First-principles data

orthorhombic Rh3Sc2Si3Zr [Amm2, no. 38]
functional: r²SCAN
computed band-gap energy: 0.00 eV

GaCr2V2Se8 [Imm2]
functional: r²SCAN
shortest Ga–Se distance: 2.42 Å
shortest V–Se distance: 2.44 Å
shortest Cr–Se distance: 2.47 Å

triclinic H5Na3O16Se4 [P-1, no. 2]
functional: r²SCAN
conduction-band effective mass: 0.65 m_0

CaIn2Te4 [I4/m]
functional: r2SCAN+rVV10
energy separation ΔE to the next valence band: 0.00 eV

orthorhombic In5Ir2La [Immm, no. 71]
functional: r²SCAN
absorption cross section per particle volume (C_abs/V) for a small sphere immersed in water, 400 to 700 nm: 16 μm²/μm³
absorption cross section per particle volume (C_abs/V) for a small sphere immersed in water, 700 to 1350 nm: 5.9 μm²/μm³

orthorhombic Al5Au7Y [Imm2, no. 44]
functional: r²SCAN
bulk resistivity times mean free path along the axis where the product is largest: 29.5 ×10⁻¹⁶ Ω m²

monoclinic Ag8Au3 [C2/m, no. 12]
functional: r²SCAN
remark: metallic, and in good metals electrons carry most of the heat
ratio of bulk to shear moduli (K/G): 3.84
longitudinal sound velocity: 3.51 km/s
vt: 1.54 km/s
average sound velocity: 1.74 km/s
θ_Debye: 201 K
κL,min: 0.55 W/m·K

cubic Pt3Yb [Pm-3m, no. 221]
functional: r²SCAN
net magnetic moment μ: 0.00 μ_B/atom

rhombohedral F6InRb2Tl [R-3, no. 148]
functional: HSE06
computed band-gap energy: 5.47 eV

orthorhombic Sb3Y [Pmm2, no. 25]
functional: r2SCAN+rVV10
bulk resistivity times mean free path along the axis where the product is largest: 643 ×10⁻¹⁶ Ω m²

PrFe2Ge2 [I4/mmm]
functional: r²SCAN
unscreened Drude plasma frequency ħω_p: 3.88 eV
smallest eigenvalue of the unscreened plasma frequency tensor: 3.69 eV
lowest bulk plasmon energy: 15.75 eV
percentage of solar radiation absorbed by an opaque slab: 48 %
luminous transmittance T_lum for a 10 nm thin film: 32 %
spectral extent of optical hyperbolicity: 0.00 eV

hexagonal BNbSnTi [P-6m2, no. 187]
functional: r²SCAN
reflection dip wavelength λ_dip: 700 nm
reflectivity at the dip: 46 %